[rev-vdW-DF2//r2SCAN+rVV10] C2H6 adsorbed on non-crystalline SiO2 after drying, with strained, exposed Si atoms and 1.4 free OH per square nanometre, molecular adsorption, coverage 0.69 nm⁻² (remark: the same calculation in r2SCAN+rVV10 missed its lab check; one small patch, and a learned potential made the glass; the surface is metastable, as it has a lower form): adsorption energy (negative if bound) = -0.29 eV